DFT results

We ran r2SCAN on La6Pd2PtN in P21/c and found that its average volume per atom is 27.6 Å³ per atom.

We ran r2SCAN on monoclinic Al2Cu2TeSe3 in C2 and found that its hole eff. mass (29° from ab-plane normal) is 0.46 m_0, its b-axis hole mass mh,b is 0.94 m_0 and its hole effective mass at 29° from the a axis is 1.6 m_0.

We ran r2SCAN on Mn3Fe in Pmmm and found that its magnetic moment at the Fe site is 2.71 Bohr magnetons.

When monoclinic NpPb2KBr8 in P2/m is calculated with r2SCAN+U, the formation energy is -1.50 eV/atom.